{"compound": "NbSbO4", "space_group": "Pna21, orthorhombic", "system": "substitutional W on the Nb site", "method": "r2SCAN with HSE06 band edges", "remark": "further charges may be stable", "Ec − ε(0/+1) [eV]": 0.69}
{"compound": "spinel ZnGa2O4", "space_group": "Fd-3m, cubic", "system": "O self-interstitial", "method": "r2SCAN with HSE06 band edges", "Ec − ε(-2/-1) [eV]": 0.11}
{"compound": "dolomite CaMg(CO3)2", "space_group": "R-3", "system": "Pm on Ca's site", "method": "r2SCAN with HSE06 band edges", "remark": "4f levels left out", "Ec − ε(-2/-1) [eV]": 0.50}
{"compound": "ScOCl", "space_group": "Pmmn, orthorhombic", "system": "substitutional Zr on the Sc site", "method": "r2SCAN+rVV10 with HSE06 band edges", "Ec − ε(-2/-1) [eV]": 0.26}
{"compound": "Ca2Ti3O8", "space_group": "C2/m, monoclinic", "system": "substitutional Nb on the Ti site, site 4h at 0 0.27 0.5", "method": "DD-RSH-CAM", "remark": "further charges may be stable", "Ec − ε(0/+1) [eV]": 1.10}
{"compound": "TiGeO4", "space_group": "Cmmm", "system": "Sb on Ge's site", "method": "r2SCAN with HSE06 band edges", "remark": "further charges may be stable", "Ec − ε(0/+1) [eV]": 0.13}
{"compound": "Cs2Sn(NH2)6", "space_group": "P-3, trigonal", "system": "substitutional Eu on the Sn site", "method": "r2SCAN+rVV10 with HSE06 band edges", "Ec − ε(-2/-1) [eV]": 0.10}
{"compound": "C14H10Br2Cu2N4", "space_group": "C2/c, monoclinic", "system": "substitutional S on the N site, site 8f at 0.07 0.27 0.09", "method": "r2SCAN+rVV10 with HSE06 band edges", "remark": "further charges may be stable", "Ec − ε(-1/0) [eV]": 0.13}
{"compound": "CsNb4Br11", "space_group": "Pmma", "system": "Te on Br's site, site 4j at 0.09 0.5 0.22", "method": "r2SCAN+rVV10 with HSE06 band edges", "Ec − ε(-1/0) [eV]": 0.25}
{"compound": "orthorhombic CaH2", "system": "substitutional Gd on the Ca site", "method": "r2SCAN with HSE06 band edges", "remark": "further charges may be stable; 4f levels left out", "Ec − ε(0/+1) [eV]": 0.31}
{"compound": "Ta9VO25", "space_group": "I-4, tetragonal", "system": "substitutional Cl on the O site, site 8g at 0.06 0.43 0.49", "method": "r2SCAN with HSE06 band edges", "Ec − ε(-1/0) [eV]": 0.27}